formula; space group; case; functional; result
Y₄PtAl₃; Pmm2; (010) plane strained biaxially by -3%; TM; DOS within ~0.2 eV of EF 0.812 states/eV per atom
Pb₃HgTe₄; R3̄m; -; HSE; theoretical smallest valence-to-conduction band gap at the same k-point 1.070 eV
UPt₂In; I4/mmm; (001) plane strained biaxially by +2%; LDA (VWN); "DOS within ~0.4 eV of EF 1.829 states/eV per atom; max. atomic spin moment ms 1.366 μ_B"
BaNbP2; R-3m; -; GGA-PBEsol; "DOS within ~0.2 eV of EF 0.599 states/eV per atom; average electron speed at the Fermi level 3.784 10⁵ m/s; isotropic shear modulus μ (Hill approximation) 52.24 GPa; polycrystalline Young's modulus (Hill) 131.2 GPa; stiffness matrix element C11 144.2 GPa; stiffness matrix element C12 41.44 GPa"